Computed values

According to RPA@r²SCAN, AlGa3C2O2 (Fmm2) has an energy of formation of -0.95 eV/atom. At the r²SCAN+D4 level, Cd2Hg2ZnS5 (R3m) (-0.75% biaxial strain in the (0001) plane) shows a volume of 24.0 Å³/atom. According to r2SCAN meta-GGA, Na2ZrO3 (C2/c) has a static permittivity of 7.3. At the MACE-MPA-0 (machine-learned potential) level, MgFeO2 (I41/amd) (remark: doubtful: it relaxed to a cell whose proportions differ from the given one's by over 8%) shows a volume of 10.5 Å³/atom. At the DFT (PBEsol) level, BaSb (P-62m) shows a volume of 41.6 Å³/atom. According to SCAN, VRuPtPd (Pmmm) (remark: doubtful: it includes the strain energy of another functional's geometry) has an energy of formation of -0.36 eV/atom. According to HSE06 hybrid DFT, Cd3In2GaSb3S3 (Cm) has a calculated band gap of 0.48 eV. At the DFT (PBEsol) level, V5Cu (Cmmm) shows a lowest optical phonon at the zone centre (negative if imaginary) of 141.6 cm⁻¹. At the HSE06 hybrid DFT level, La6InAgZn4 (I4/mmm) shows an energy of formation of -0.38 eV/atom. At the GFN1-xTB (tight binding) level, Al5P2As2Bi (R3m) (ε_biax = -0.5% in the (0001) plane) shows a volume of 24.0 Å³/atom. At the PET-MAD-S 1.6 (machine-learned potential) level, Ca3Cd2Al (P4/mmm) shows a volume of 27.0 Å³/atom. According to MACE-MPA-0 (machine-learned potential), AgCd2GaTe4 (Pmn21) has a volume of 34.3 Å³/atom. According to r²SCAN+rVV10, TlHgFCl2 (P2_1/m) has a mean distance from the Hg site to its first shell of neighbours of 2.313 Å. At the LDA (VWN)+SOC level, Pt3Al (Pm-3m) (-0.75% uniaxial strain along [111]) shows a calculated band gap of 0.00 eV. According to PET-OMat-S (machine-learned potential), InGaB2N4 (I-42m) has a lowest optical phonon at the zone centre (negative if imaginary) of 194.0 cm⁻¹, a mean lattice thermal conductivity at 300 K of 24.70 W/(m K), a lattice thermal conductivity across the c axis at 300 K of 25.08 W/(m K), a lattice thermal conductivity along the c axis at 300 K of 23.95 W/(m K) and a mean lattice thermal conductivity at 300 K with a single isotope of each element of 25.08 W/(m K). At the r2SCAN meta-GGA level, SnGe4Si (Imm2) shows an energy of formation of 0.07 eV/atom. According to PET-MAD-S 1.6 (machine-learned potential), TaZn (P4/mmm) has a volume of 15.7 Å³/atom. According to DFT (PBEsol), LiBaOH (P4/nmm) has an energy of formation of -1.59 eV/atom. At the PET-OMAD-S (machine-learned potential) level, WNi2 (Immm) shows a shear modulus (Hill average) of 118.0 GPa, a Young's modulus (Hill average) of 307.0 GPa, a Poisson's ratio (Hill average) of 0.300, a longitudinal speed of sound in a polycrystal of 5.465 km/s, a transverse speed of sound in a polycrystal of 2.919 km/s and an elastic Debye temperature of 423.6 K. At the MACE-MPA-0+D3(BJ) (machine-learned potential) level, Ga3BP4 (P-4m2) shows a lowest optical phonon at the zone centre (negative if imaginary) of 77.98 cm⁻¹. According to PBE0-1/3, ZrS2Br2 (C2/m) has a calculated band gap of 3.70 eV. At the SevenNet-0 (machine-learned potential) level, Ag2CdGeS3Se (Cm) shows a lowest optical phonon at the zone centre (negative if imaginary) of 37.11 cm⁻¹. According to optB86b-vdW, Li2AuSi (F-43m) (same cell size and shape as Li2AuGe) has a density of states within about 0.2 eV of the Fermi level of 0.275 states/eV per atom and a mean Fermi velocity of 9.206 10⁵ m/s. According to DFT (PBEsol), NbZr2 (P6/mmm) (same cell size and shape as HfZr2) has a density of states within about 0.2 eV of the Fermi level of 1.380 states/eV per atom and a mean Fermi velocity of 3.196 10⁵ m/s.